Simulation summary

* 6H-carborundum, (0001)-plane biaxial strain: +1.5%: PBEsol directional harmonic mean hole mass ⟨1/mh*⟩⁻¹ 0.506 m₀, total energy per atom referenced to zero strain 8.308 meV/atom, mean in-plane stress (negative in compression) 8.400 GPa; vs measured: SiC (6H, P63mc): hole mass = 1 m_e (p-type, Hall measurements)
* GaAl3O6 (Cm), -1% axial strain in the [100] direction: WC directional harmonic mean hole mass ⟨1/mh*⟩⁻¹ 3.594 m₀
* YNbO4 (P-4m2), at 20 GPa: vdW-DF (remark: doubtful) directional harmonic mean hole mass ⟨1/mh*⟩⁻¹ 1.347 m₀
* Sc2TaNbO8 (P2): vdW-DF2 (remark: doubtful) directional harmonic mean hole mass ⟨1/mh*⟩⁻¹ 2.708 m₀